Computed values

MgTlBi in Pnma, #62 by r2SCAN+rVV10 => bulk modulus K 26 GPa
CaGdAlO4 in I4mm by DFT (r2SCAN) => bulk modulus K 179 GPa
CaB₂C₂ in I4/mcm, #140 by DFT (r2SCAN) => mean atomic volume 10.6 Å³/atom
YPd₂Si₂ in I4/mmm, #139 by DFT (r2SCAN) => magnetic moment per atom 0.00 μ_B/atom
(SBrF₂)(BF₄) in P1, #1 by r2SCAN+D4 => mean atomic volume 16.6 Å³/atom
VF2 in P42/mnm, transition: Néel by r2SCAN+U fit to orders => Curie–Weiss temperature ΘCW from exchange parameters fitted to magnetic orderings -21 K [experimental value: Curie-Weiss temperature = -90 K (rutile, magnetic susceptibility)]
Cs₂ZrF₆ in P6₃mc, #186 by DFT (r2SCAN) => minimum direct band gap in r2SCAN (starting point of the model) 7.79 eV
LiTl₃Sb₄O₁₂ in P3, #143 by DFT (r2SCAN) => theoretical density 6.16 g cm⁻³, energy relative to the most stable decomposition products 20 meV per atom, cohesive energy (E_coh) 4.10 eV per atom
NaInSn₂Sb₄ in I4̄, #82 by DFT (r2SCAN) => magnetic moment per atom 0.00 μ_B/atom
YFeCo2 in R-3m by DFT (r2SCAN) => theoretical density 7.31 g cm⁻³, energy relative to the most stable decomposition products 49 meV per atom, cohesive energy (E_coh) 4.68 eV per atom, electronic density of states at the Fermi level N(EF) 0.63 per eV per atom
ScRuRhAl in F4̄3m, #216 by DFT (PBE) => mean atomic volume 15.1 Å³/atom
Hg3Ga2Br8 in P-1 by r2SCAN+rVV10 => ΔEf -0.74 eV per atom
Na₂RuTaO₆ in P2₁/c, #14 by DFT (r2SCAN) => ΔEf -2.13 eV per atom
YBiO₂I₂ in P4mm, #99 by r2SCAN+rVV10 => theoretical density 6.69 g cm⁻³, energy relative to the most stable decomposition products 24 meV per atom, cohesive energy (E_coh) 4.62 eV per atom
RaAl2Te4 in Cccm by the RPA on the volume (on PBEsol's orbitals) => V0 (RPA) 36.58 Å³/atom
Ti₂Co₃Si in P6₃/mmc, #194 by DFT (r2SCAN) => maximum on-site magnetic moment 0.10 Bohr magnetons, magnetisation μ0M 0.02 T, absolute value of the spin polarization at EF 10 %, energy of the lowest non-ferromagnetic order relative to the ferromagnetic state 0.0 meV per magnetic atom